Calculations on Zr6Co4Si3Ge3 (space group No. 38) with r²SCAN+rVV10 (remark: doubtful: it includes the strain energy of another functional's geometry) yield an E_f of -0.8 eV/atom. With TM, we obtain for ZrNiAuSi2 (space group I-4m2) an average DOS within approximately ±0.2 eV of the Fermi level of 0.354 states/eV per atom.